ZnInPS [R3m] / HISS / mean electron effective mass: 0.17 electron masses
Sr3Ca5Ni2S12 [R32] / HSE06 / mean electron effective mass: 0.50 electron masses